We ran hybrid DFT (HSE06) on FeS2O6 [P-1] and found that its dS/dΩ of the strongest Raman line with ω > 50 cm⁻¹ (HSE06) is 73.0 10⁻⁹ per cm and steradian, its HSE06 Raman efficiency summed over all non-longitudinal modes above 50 cm⁻¹ is 377.2 10⁻⁹ per cm and steradian, its area of the most intense Raman band as a percentage of the total spectral area (HSE06) is 19 % and its highest Γ-point phonon frequency without LO–TO splitting (HSE06) is 1261 cm^-1.
When Mn5Co6Si [#71] is calculated with phonons alone in PBEsol, with the spins held in order, at 300 K, the phonon-limited electrical resistivity at 300 K is 26.38 micro-ohm cm.
We ran HSEsol on Rb2Sb4S7 [P21/c] and found that its ΔHf is -0.60 eV/atom.
When Dy3BiO4Cl4 [Amm2] is calculated with hybrid DFT (HSE06) (remark: 4f levels left out), the calculated smallest direct band-gap energy Eg,dir is 5.45 eV.